DD-PBE0 run on substitutional chlorine impurity (Cl_O) in an amorphous oxide of Ga and Zn in the atomic ratio 1:2, O site, original bond lengths 1.85 Å (Ga) and 2.01, 2.01, 2.10 Å (Zn) (remark: a learned potential made the glass; not checked against measurements; one site in one model; one of its charges may have a lower form; may include the glass's own relaxation; the ion has left its site, so it's more like an interstitial near a neutral vacancy; includes a lasting rearrangement of the glass) finished: E_c − ε(-/+) = 0.41 eV
r²SCAN run on oxygen vacancy in 10:1:1 amorphous In-Ga-Zn oxide (In:Ga:Zn cation ratio), averaged over sites (remark: a learned potential made the glass; not checked against measurements; the RPA puts such levels lower in energy; leaves out sites that trap nothing, so probably too deep for the whole film; some of its traps are shallow in r2SCAN, and may ionise in a larger cell) finished: E_c − ε(0/2+) = -0.75 eV
DD-PBE0 run on O interstitial in amorphous Ga-Zn-O (Ga:Zn = 1:5), site where the 0 charge state forms a peroxide anion, one O coordinated to three Zn at 2.02, 2.03 and 2.10 Å, the other to two Zn at 1.96 and 2.16 Å (remark: a learned potential made the glass; not checked against measurements, and a related check on crystals missed; one site in one model; a lower form exists; includes a lasting rearrangement of the glass) finished: E_c − ε(2-/0) = 1.48 eV, ε(2-/0) − E_v = 2.06 eV
DD-PBE0 run on one H atom captured in an O vacancy in a-AlSnZnO_x (Al:Sn:Zn = 1:2:4), averaged over sites (remark: a learned potential made the glass; not checked against measurements; some of its traps are shallow in r2SCAN, and may ionise in a larger cell; at some sites another trap is over 1 eV lower) finished: E_c − ε(-/+) = 0.01 eV, depth of the ε(+1/-1) transition level below the CBM, after any downhill hop at each charge = -0.02 eV